Zr4CuPdAs6 (I-42m) was studied in PET-OMat-S (machine-learned potential), where its volume equals 19 A^3/atom.